We ran DFT-r2SCAN on C15 Co2Zr and found that its magnetization M is 0.7 Bohr magnetons per atom.
We ran r²SCAN+rVV10 on InCsSbTe (P-1) and found that its magnetization M is 0.0 Bohr magnetons per atom.
We ran DFT-r2SCAN on lutetium scandate (P-1) and found that its magnetization M is 0.0 Bohr magnetons per atom.
We ran r²SCAN+rVV10 on RuPdSbTe3 (Pca21) and found that its magnetization M is 0.0 Bohr magnetons per atom.
When ScTa4C4 (I4/m) is calculated with DFT-r2SCAN, the magnetization M is 0.0 Bohr magnetons per atom.
We ran DFT-r2SCAN on Ba2SnO4 (P4/mmm) and found that its magnetization M is 0.0 Bohr magnetons per atom.
We ran DFT-HSE06 on cubic hafnium tungstate and found that its magnetization M is 0.0 Bohr magnetons per atom.
When Re2W5C7 (Amm2) is calculated with DFT-PBEsol, the magnetization M is 0.0 Bohr magnetons per atom.
We ran DFT-r2SCAN on TaGaMgCaO6 (Pc) and found that its magnetization M is 0.0 Bohr magnetons per atom.
We ran DFT-r2SCAN on chromium dinitride (P63/mmc) and found that its magnetization M is 0.0 Bohr magnetons per atom.
We ran r²SCAN+rVV10 on AcKTe2 (R-3m) and found that its magnetization M is 0.0 Bohr magnetons per atom.
When V2OF8 (P-1) is calculated with r²SCAN+U+rVV10, the magnetization M is 0.0 Bohr magnetons per atom.
When Na5Ca4V4O17 (I-4) is calculated with r²SCAN+U (remark: the magnetic order is undecided), the magnetization M is 0.0 Bohr magnetons per atom.
We ran DFT-r2SCAN on ZrGaF7 (Pnma) and found that its magnetization M is 0.0 Bohr magnetons per atom.
We ran r²SCAN+U on NiMgSb2O7 (P-1) and found that its magnetization M is 0.0 Bohr magnetons per atom.
When Al2Ba7Se9 (P312) is calculated with r²SCANh, the magnetization M is 0.0 Bohr magnetons per atom.
When Al3CuNi2 (Cmmm) is calculated with DFT-r2SCAN, the magnetization M is 0.0 Bohr magnetons per atom.
When Ge15P8Te3Se (Pm-3n) is calculated with r²SCAN+rVV10, the magnetization M is 0.0 Bohr magnetons per atom.
When HfMgS3 (C2/m) is calculated with DFT-r2SCAN, the magnetization M is 0.0 Bohr magnetons per atom.
We ran r²SCAN+rVV10 on TiLi2As2 (P-3m1) and found that its magnetization M is 0.0 Bohr magnetons per atom.
When Pd7Fe2 (C2/m) is calculated with DFT-r2SCAN, the magnetization M is 1.0 Bohr magnetons per atom.
When Sr4BaO5 (P-3m1) is calculated with DFT-r2SCAN, the magnetization M is 0.0 Bohr magnetons per atom.
We ran DFT-HSE06 on AgCdI3 (R-3) and found that its magnetization M is 0.0 Bohr magnetons per atom.
We ran DFT-HSE06 on Tl2TiO5 (C2/m) and found that its magnetization M is 0.0 Bohr magnetons per atom.